Computed values

cobalt telluride CoTe [P6₃/mmc], -1.5% (0001) biaxial strain / MACE-MPA-0 (machine-learned potential) / min. optical phonon freq. at Γ (imag. as negative) 78.62 cm^-1
Bi₃SbTe₆ [R3m], -2.4% (0001) biaxial strain / PBE+D3(BJ) / V/N 32.3 Å3/atom
Pb2SnTiO6 [Amm2] / DFT (PBE) (remark: doubtful) / electron effective mass m* 1.00 m0
LaOBiSe₂ [P4/nmm] / PBE+D3(BJ) / formation enthalpy -1.78 eV atom⁻¹